At the DFT (r2SCAN) level, Sr2Pt3Zn5 (Ibam) shows a ρ × λ (worst axis) of 23.7 ×10⁻¹⁶ Ω m².
At the DFT (r2SCAN) level, CaCu2Ga2 (I4/mmm) shows a ρ × λ (worst axis) of 10.1 ×10⁻¹⁶ Ω m².
According to DFT (r2SCAN), Zr3Pt3In2Al (Amm2) has a ρ × λ (worst axis) of 412 ×10⁻¹⁶ Ω m².
According to DFT (r2SCAN), Zr6Zn5Sn (Immm) has a ρ × λ (worst axis) of 23.1 ×10⁻¹⁶ Ω m².
According to DFT (r2SCAN), Ni3Pt2Cu2 (C2/m) has a ρ × λ (worst axis) of 11.5 ×10⁻¹⁶ Ω m² and a transport spin polarization of 48 %.
At the DFT (r2SCAN) level, NiPd2Sn4 (C2/m) shows a ρ × λ (worst axis) of 20.5 ×10⁻¹⁶ Ω m².
At the DFT (r2SCAN) level, MgGeP (P-3m1) shows a ρ × λ (worst axis) of 312 ×10⁻¹⁶ Ω m².
At the DFT (r2SCAN) level, Au4InGaSn2 (Imma) shows a ρ × λ (worst axis) of 9.38 ×10⁻¹⁶ Ω m².